a-HfO2 with a surface OH coverage of 6.7 per nm², reaction [C8H17S]* + HfCp(NMe2)3 → NMe2* + [C8H17S]Hf(C5H5)(NMe2)2 (HfCp(NMe2)3 = (cyclopentadienyl)tris(dimethylamido)hafnium) at a full inhibitor layer of 1-octanethiol (bound by OctSH + OH* → C8H17S* + H2O; 4.2 per nm²), A = 1.19 nm² per cell
functional: optB88-vdW//r2SCAN+rVV10
remark: not checked against measurements; from a constrained structure, not a true saddle; one patch of a glass that a learned potential made
transition-state energy (relative to the separated reactants): 3.50 eV
activation barrier (from the adsorbed state): 4.48 eV

hydroxylated m-ZrO2(-111) surface (4.5 bridging OH/nm²), reaction MoCl5 → MoCl4* + Cl* at a full inhibitor layer of butanal (bound by butanal + H* → C4H9O*; 3.0 per nm²), less one molecule per cell,, A = 1.33 nm² per cell
functional: HSE06-D3(BJ)//r2SCAN+rVV10
remark: not checked against measurements; in the adsorbed product the ligand only bridges to the surface; other bonds change too
reaction energy (from the separated reactants to the adsorbed products): -3.87 eV